{"formula": "Ni-Al compound NiAl", "sg": "No. 221", "case": "free-standing [111] nanowire (d = 1.92 nm), 122-atom Al61Ni61 repeat unit, axial transport at 300 K", "xc": "r²SCAN", "remark": "not checked against measurements", "ballistic conductance for a Fermi level shift of -0.2 eV [G₀]": 26.9, "ballistic conductance for a Fermi level shift of -0.1 eV [G₀]": 23.7, "ballistic conductance for a Fermi level shift of +0.1 eV [G₀]": 28.1, "ballistic conductance for a Fermi level shift of +0.2 eV [G₀]": 29.7}